{"compound": "hydroxylated monoclinic HfO2(-111) with 2.3×10¹⁴ cm⁻² terminal and 2.3×10¹⁴ cm⁻² bridging OH groups", "system": "reaction O-Hf(NMe2)3* → O-Hf(NMe2)(NMeCH2)* + HNMe2 (hydrogen transfer between ligands; following O-H* + Hf(NMe2)4 → O-Hf(NMe2)3* + HNMe2; the grafted Hf is bonded to two O of the surface), A = 1.31 nm² per surface cell", "method": "r2SCAN+rVV10", "transition-state Bader charge of the reacting Hf atom [e]": 2.46, "transition-state Bader charge of the reacting N atom [e]": -1.22, "transition-state Bader charge of the reacting C atom [e]": -0.06, "transition-state Bader charge of the reacting H atom [e]": 0.29}
{"compound": "Ge(100)-(2×1) with H-Ge-Ge-H surface dimers (one H per dimer atom)", "system": "reaction Ge-H* + Ge2H6 → Ge-GeH2(GeH3)* + H2, A = 1.28 nm² per cell", "method": "HSE06-D3(BJ)//r2SCAN+rVV10", "remark": "r2SCAN+rVV10 missed its lab check on barriers; a lower path may exist", "energy barrier with respect to the adsorbed state [eV]": 1.77, "transition-state energy referenced to the reactants at infinite separation [eV]": 1.19}
{"compound": "a-Al2O3 with an OH site density of 7.2 sites/nm²", "system": "reaction BuPO3H2 → O2P(OH)Bu* + H* (by O-H scission; BuPO3H2 = butylphosphonic acid), 1.11 nm² supercell, gas pressure 10 Pa", "method": "transition-state theory on HSE06-D3(BJ)//r2SCAN+rVV10", "remark": "r2SCAN+rVV10 missed its lab check on sticking probabilities; one patch of a glass that a learned potential made; other bonds change too; the product can fall back, so it assumes a further step that takes 1 s; the slab has a lower form; with estimated vibrations", "common logarithm of the net per-site reaction rate in s⁻¹ at 150 °C, competition from other reactions ignored": -1.4, "common logarithm of the net per-site reaction rate in s⁻¹ at 250 °C, competition from other reactions ignored": -0.8, "common logarithm of the net per-site reaction rate in s⁻¹ at 350 °C, competition from other reactions ignored": -0.3, "common logarithm of the net per-site reaction rate in s⁻¹ at 450 °C, competition from other reactions ignored": -0.3}
{"compound": "isolated neutral V–Cu atom pair", "system": "lowest-energy electronic solution found, vs. two non-interacting atoms", "method": "scalar-relativistic PBE0", "remark": "not checked against measurements", "interaction potential at an internuclear distance of 0.5 Å [eV]": 1130.4, "interaction potential at an internuclear distance of 0.6 Å [eV]": 583.9, "interaction potential at an internuclear distance of 0.7 Å [eV]": 325.4, "interaction potential at an internuclear distance of 0.8 Å [eV]": 192.9, "interaction potential at an internuclear distance of 0.9 Å [eV]": 118.0, "interaction potential at an internuclear distance of 1 Å [eV]": 72.65}
{"compound": "RuSi", "space_group": "Pm-3m", "system": "in tension along [110], other stresses relaxed", "method": "r²SCAN", "remark": "past the first instability in r2SCAN", "Cauchy stress at 7.5% tensile strain [GPa]": 18.2, "Cauchy stress at 10% tensile strain [GPa]": 23.0, "Cauchy stress at 12.5% tensile strain [GPa]": 26.5, "Cauchy stress at 15% tensile strain [GPa]": 29.1, "Cauchy stress at 17.5% tensile strain [GPa]": 30.9, "Cauchy stress at 20% tensile strain [GPa]": 32.1}
{"compound": "In-Zn-O in the amorphous phase (In:Zn at. ratio 1:5)", "system": "Zn atom (bonded to 4 O; 3.11 Å from the defect) at an O vacancy holding one H (charge +1; as H on metal; the missing O was bonded to 4 Zn; nearest metals Zn at 1.8 Å, Zn at 1.8 Å, Zn at 2.4 Å, Zn at 2.9 Å and Zn at 3.1 Å)", "method": "r²SCAN", "remark": "such values missed their lab check; a learned potential made the glass", "⁶⁷Zn NMR quadrupolar coupling parameter C_Q [MHz]": 12.0, "quadrupole asymmetry parameter η": 0.75}
{"compound": "Ru(0001) with adsorbed CCHCHC(CH)CHC", "method": "RPBE//rev-vdW-DF2", "remark": "the same calculation in rev-vdW-DF2 missed its lab check", "energy of formation from CH4(g) and H2(g) [eV]": 8.80}
{"compound": "w-GaN:Lu with Lu at 50% of cation sites", "system": "zero external stress, random alloy modelled by one Ga24Lu24N48 SQS", "method": "r2SCAN+rVV10", "average Bader charge of Ga [e]": 1.61, "average Bader charge of Lu [e]": 1.94, "average Bader charge of N [e]": -1.77}
{"compound": "diamond cubic Si", "system": "substitutional Ni, charge +1, spin 1/2, about C3v symmetry, nucleus: Ni with 4 Si at 2.28 to 2.29 Å, part of the defect and with the most spin", "method": "r2SCAN on HSE06 geometries", "remark": "transition-metal guests' couplings missed their lab check; sensitive to the k-mesh; much of the isotropic part may be the PAW potential's error; rough, as it's sensitive to the k-mesh; the orbital term is left out, and may be large", "Fermi contact term for ⁶¹Ni [MHz]": 7.59}
{"compound": "Cr solute diffusion along the fcc-Au Σ7 (321)/[-111] symmetric tilt GB", "method": "RPBE", "remark": "the same calculation in r2SCAN missed its lab check", "migration energy of the Cr–vacancy pair on Au sites along [-111] [eV]": 0.48}
{"compound": "F_O defect in a-In-Ga-Zn-O with a cation ratio of In:Ga:Zn = 3:2:1", "system": "for E_F at the conduction band minimum and ½F2 and ½O2 reservoirs, at the oxygen site formerly bound to gallium at 1.88 and 1.89 Å and indium at 2.25 and 2.29 Å", "method": "HSE06 (relaxed in HSE06)", "remark": "a learned potential made the glass; not checked against measurements; one site in one model", "E^f (q = +1) [eV]": -0.42}
{"compound": "amorphous SiO2 with a surface OH concentration of 4.1 × 10¹⁴ cm⁻²", "system": "etch step (*O)2SiF2 + HF(g) → (*O)SiF3 + *OH (HF breaking the Si-O back bond, with a neighbouring group of the surface as the proton's relay; once the site has reacted with 1 HF), site with one Si atom initially bonded to two F (1.57, 1.57 Å) and two O (1.61, 1.61 Å), 1.45 nm² surface cell", "method": "HSE06-D3(BJ)//r2SCAN+rVV10", "remark": "not checked against measurements; one patch of a glass that a learned potential made; one site of one small amorphous model; the surface is metastable, as it has a lower form", "E_ads of the reactant prior to reaction (more negative = stronger binding) [eV]": -0.74, "reaction energy relative to the separated reactants [eV]": -0.50}
{"compound": "single Rh adatom at a B-type step on Rh(111) with Cu in every other edge site", "method": "transition-state theory on r2SCAN+rVV10 with PBEsol's prefactor", "remark": "this method missed its lab check on barriers; the adatom is metastable, as it's lower once it enters or rearranges the surface; the slab's magnetism may be an artefact; the added element's arrangement is assumed; the prefactor is assumed, and may be tenfold off; only a scale, as the barrier is under 3 kT", "exchange rate per path for step descent at 100 °C [s⁻¹]": 1.8e+11, "exchange rate per path for step descent at 250 °C [s⁻¹]": 3.7e+11, "exchange rate per path for step descent at 400 °C [s⁻¹]": 5.5e+11}
{"compound": "polar orthorhombic (Pca21) HfO2 with Be on 3.12% of the cation sites and compensating vacancies on 1.56% of the O sites", "system": "(001) film at 0% biaxial strain, one quasi-random Hf31BeO63 cell, single domain, axis 1 the long one and 3 along the polarization as counted from fluorite", "method": "DFT-LDA", "remark": "not checked against measurements", "elastic constant C44 [GPa]": 90, "elastic constant C55 [GPa]": 91, "elastic constant C66 [GPa]": 131}
{"compound": "C10H15N2O8⁻ in aqueous solution", "system": "singlet, protonated at amine N ×2 and carboxyl O; ligand, in any protonation state: ethylenediaminetetraacetate", "method": "B3LYP-D4/C-PCM with 12 explicit outer waters", "mean number of H-bonds donated by the solute to the outer waters": 1, "average number of hydrogen bonds accepted from outer-sphere water molecules": 9.7}
{"compound": "In-Ga-O in the amorphous phase (In:Ga at. ratio 1:5)", "system": "Ga atom (bonded to 5 O at 1.91 to 1.98 Å), undefected host, quenched structure no. 2", "method": "r²SCAN", "remark": "such values missed their lab check; a learned potential made the glass", "⁷¹Ga quadrupole coupling constant (C_Q) [MHz]": 25.2, "quadrupole asymmetry parameter η": 0.28}
{"compound": "*MoO2I2 → *MoO2I + *I over Mo(321)", "method": "rev-vdW-DF2", "remark": "this method missed its lab check; it probably has a faster way to split", "activation energy from the adsorbed reactant [eV]": 0.19, "E_TS − E(gas-phase reactant) [eV]": -6.87}
{"compound": "solid CdF2", "space_group": "Fm-3m", "system": "etch reaction CdF2(s) + CH4(g) → CdF(CH3)(g) + HF(g)", "method": "HSE06-D3(BJ)//r2SCAN+rVV10", "remark": "only r2SCAN+rVV10 has a lab check's verdict", "overall reaction energy per atom removed [eV]": 3.30}
{"compound": "the reaction IrH(CO)4(g) + 4 H2O(g) → Ir(s) + 4 CO2(g) + 9/2 H2(g)", "method": "rev-vdW-DF2", "remark": "this method missed its lab check, putting depositions too far uphill", "electronic reaction energy ΔE_r [eV]": -0.48, "ΔG at 200 °C with each gas at 1 bar [eV]": -2.64, "ΔG at 300 °C with each gas at 1 bar [eV]": -2.95, "ΔG at 400 °C with each gas at 1 bar [eV]": -3.27}
{"compound": "reaction CH* → C* + H* on Si-terminated C49-TiSi2(021) (axes a < c < b)", "method": "harmonic transition-state theory on optB88-vdW//rev-vdW-DF2", "remark": "the same calculation in rev-vdW-DF2 missed its lab check on barriers", "log10 of the forward rate constant in s⁻¹ at 200 °C": -1.6, "log10 of the forward rate constant in s⁻¹ at 300 °C": 1.0, "log10 of the forward rate constant in s⁻¹ at 400 °C": 2.8, "log10(k_rev/s⁻¹) at 300 °C, per site at unit coverages": 1.6}
{"compound": "cubic Al", "space_group": "#225", "system": "defect pair formed by two off-centre F-on-Al substitutionals, 108 atoms in the defect-free supercell", "method": "RPBE on rescaled r2SCAN geometries", "remark": "the same calculation in r2SCAN missed its lab check on indium's pairs in Cu and Ag; takes r2SCAN's k-mesh correction, which is too large for this functional; may include binding to the vacancy beside F; the two sharing one site, which wasn't tried, may be lower; the interaction reaches far, so further shells and periodic images may matter", "E_b of the most stable configuration found (E_b > 0 for attraction) [eV]": 1.024}
{"compound": "amorphous Ga2O3", "system": "Ga atom (bonded to 5 O; 2.44 Å from the defect) at interstitial H (charge +1; as a hydroxyl; nearest metals Ga at 2.4 Å, Ga at 2.5 Å, Ga at 3.0 Å, Ga at 3.3 Å and Ga at 3.4 Å)", "method": "r²SCAN", "remark": "not checked against measurements; a learned potential made the glass; without the cell's charged background, about 0.2 eV higher per unit of positive charge; with the core hole its sign may differ", "initial-state Ga 1s core-level shift (CLS) from the mean Ga binding energy in the defect-free film [eV]": 0.36, "initial-state ΔBE(Ga 1s) vs. the same atom without the defect [eV]": 0.45}
{"compound": "gas-phase protolysis MoH2Cp2 + N2H4 → MoH2(NH2NH)Cp + CpH", "method": "ωB97X-D3(BJ)", "d(Mo–N) of the new bond in the first product [Å]": 1.93, "Mayer bond order of the first product's new molybdenum–nitrogen bond": 1.26, "q_Hirshfeld(Mo) in product 1 [e]": 0.38, "newly formed H–C bond distance in product 2 [Å]": 1.11, "MBO(H–C) for the new bond in the second product": 0.92}
{"compound": "chlorine-on-oxygen substitutional defect in InGaZnO4 (amorphous)", "system": "charge -1, as a chloride ion, with two electrons trapped near it, with Cl bonded to Zn at 2.29 Å, Ga at 2.56 Å, Ga at 2.60 Å, In at 2.84 Å", "method": "r²SCAN", "remark": "a learned potential made the glass; the ion has left its site, so it's more like an interstitial near a neutral vacancy", "highest harmonic wavenumber of the defect with the host atoms frozen [cm^-1]": 271, "Bader charge of that Cl [e]": -0.69}
{"compound": "tetragonal P42/nmc ZrO2", "system": "pinned to the (101) surface mesh of the polar phase at +3% biaxial strain, own lowest-energy film orientation", "method": "GGA-PBEsol", "remark": "not checked against measurements; the tetragonal cell is distorted, and is tetragonal only on average", "ε_∞ (mean)": 5.45}
{"compound": "anatase TiO2 with 1 Si for Ti in 8 formula units", "system": "stress-free, space group P-42m, the ideal anatase cell's axes a ≤ b", "method": "GGA-PBEsol", "remark": "the same calculation in PBEsol on the r2SCAN+rVV10 structure missed its lab check", "optical dielectric constant along the a axis": 6.40, "optical dielectric constant along the b axis": 6.40, "ε^∞_cc": 6.03}
{"compound": "conversion of Mo(NH)F* and H* to Mo(NH)* and HF* on the mixed Mo–N termination of β-Mo2N(001)", "method": "harmonic transition-state theory on rev-vdW-DF2", "remark": "this method missed its lab check on barriers; the program warned about an electronic state; the barrier may be far too high, as the path may not begin at the reactant's lowest pose", "log10(k_rev/s⁻¹) at 300 °C, per site at unit coverages": 9.9}
{"compound": "interstitial O2 molecule in a-InGaZnO of composition In:Ga:Zn = 3:1:1", "system": "site by a void, relaxed structure for q = 0: triplet O2, zero metal coordination on each O", "method": "r²SCAN", "remark": "a learned potential made the glass; not checked against measurements, and a related check on crystals missed; one site in one model", "effective electron correlation energy (U) [eV]": -0.27}
{"compound": "an isolated pair of neutral Y and Pb atoms", "system": "lowest electronic state found, relative to the separate atoms", "method": "scalar-relativistic Hartree-Fock", "remark": "not checked against measurements; lacks spin-orbit coupling, which matters here", "interaction potential at an internuclear distance of 1.1 Å [eV]": 193.0, "interaction potential at an internuclear distance of 1.2 Å [eV]": 130.7, "interaction potential at an internuclear distance of 1.3 Å [eV]": 90.20, "interaction potential at an internuclear distance of 1.4 Å [eV]": 63.03, "interaction potential at an internuclear distance of 1.5 Å [eV]": 44.06, "interaction potential at an internuclear distance of 1.6 Å [eV]": 30.84}
{"compound": "bare β-Si3N4(0001)", "system": "surface Si atom (bonded to 3 N, and to C of the adsorbate; 0.2 Å below the adsorbate-free surface's top heavy atom; one of 3 alike) beside reacted AlMe3 (split into Al (on N) and 3 × CH3 (on Si)), coverage 0.67 per nm²", "method": "r2SCAN+rVV10", "remark": "the surface is metastable, as it has a lower form; other products may be lower", "min. Si-N bond distance [Å]": 1.73, "d_max(Si–N) [Å]": 1.79, "Si–C bond length to the adsorbate [Å]": 1.87}
{"compound": "second intermediate in the aqueous cleavage of the Si-O bond of Si(OH)3-OH by H3PO4", "system": "3 further explicit waters, etchant at 1 mol/L, associative path; at this point: adduct", "method": "B3LYP-D4/C-PCM", "Si–O(leaving group) distance [Å]": 2.067}
{"compound": "w-GaN:Lu with Lu at 33.3% of cation sites", "system": "stress-free, single Ga32Lu16N48 special quasirandom structure, collective polarization reversal through the hexagonal-BN-like intermediate", "method": "HSE06 on r2SCAN+rVV10 geometries", "remark": "not checked against measurements", "activation barrier for ferroelectric switching [meV per formula unit]": 246.6}